Formula & Space group & Case & Functional & Formation energy per atom [eV per atom] \\
\hline
La3Os & Pnma & - & r²SCAN & -0.17 \\
rhombohedral Pb(CO3)2 & R-3 & - & r²SCAN & -1.18 \\
orthorhombic MnFe4Hg & Cmcm & - & r²SCAN & 0.03 \\
trigonal PoTe2 & P-3m1 & - & r²SCAN+D4 & -0.02 \\
La3InTh2N4 & P63/mmc & - & r²SCAN & -1.40 \\
cubic Th & Fm-3m & - & r²SCAN & 0.00 \\
tetragonal Hf3Te2 & I4/mmm & - & r²SCAN & -0.70 \\
orthorhombic RbCu2TaTe2Se2 & Ama2 & - & r²SCAN+rVV10 & -0.69 \\
orthorhombic NiTi11O24 & Cmmm & - & r²SCAN+U & -3.05 \\
rhombohedral Sr4SnSe2S3 & R-3m & - & r²SCAN & -2.01 \\
Na2AgSb & Cmcm & - & r²SCAN+rVV10 & -0.42 \\
hexagonal AlS & P-62c & - & rev-vdW-DF2 & -0.95 \\
CrVO4-type InPO4 & Cmcm & - & HSE & -2.13 \\
CsSc2Si2Te2 & P-3m1 & - & r²SCAN & -0.94 \\
tetragonal Nb2N3 & P42/nmc & - & r²SCAN & -1.11 \\
triclinic MgAl2Si10O24 & P1 & - & GGA-PBEsol & -2.81 \\
Ni9Au2O13 & Cm & - & r²SCAN & -0.95 \\
KScO2 & I-42d & - & r²SCAN & -2.92 \\
triclinic LaY35UMo5O72 & P1 & - & r²SCAN & -3.58 \\
triclinic LiMoO2 & P-1 & - & r²SCAN & -2.11 \\
hexagonal Li2Ba2AgAsTe2 & P63/mmc & - & r²SCAN+rVV10 & -1.31 \\
tetragonal CsSi & I-42m & - & r²SCAN+rVV10 & -0.10 \\
orthorhombic Hf3PtSb7 & Pnma & - & r²SCAN & -0.49 \\
rhombohedral YScIn14O24 & R3 & non-spin-polarized & r²SCAN & -2.07 \\
monoclinic MoSi2O7 & Cc & - & r²SCAN+U & -2.59 \\
andalusite-type Al2GeO5 & - & - & r²SCAN & -2.74 \\
triclinic Te3SO12 & P-1 & - & r²SCAN+D4 & -1.02 \\
cubic ThV53 & Pm-3m & - & GGA-PBEsol & 0.02 \\
CaMg4S5 & R3m & - & HSE06+D3 & -1.83 \\
tetragonal ZnInGaS4 & I-4 & - & r²SCAN+rVV10 & -0.85 \\
cubic NiCd4 & Im-3m & - & r²SCAN & -0.01 \\
CuBTe2 & P-3m1 & - & HSE06+D3 & 0.26 \\